Simulation summary

At the PET-OMAD-S (machine-learned potential) level, AlB2-type niobium diboride ((101̄0) biaxial strain, ε∥ = +1.6%, ε⊥ = 0) shows an E_strain of 8.559 meV per atom and an average of the two in-plane principal stresses (tension taken as positive) of 9.071 GPa.

According to r2SCAN meta-GGA, RbNaZnS2 [C2/c] (+3.6% shear strain between [010] and [100]) has an E_strain of 1.549 meV per atom and a τ of 0.541 GPa.